How well do first-principles methods describe Cs3PdF5 (P4/mbm)?

### Lattice constant c
| source | value | notes |
|---|---|---|
| expt. | 6.688 Å | tetragonal, single crystal |
| r²SCAN | 6.657 Å | calculated |

### Lattice constant a
| source | value | notes |
|---|---|---|
| expt. | 7.848 Å | tetragonal, single crystal |
| r²SCAN | 7.864 Å | calculated |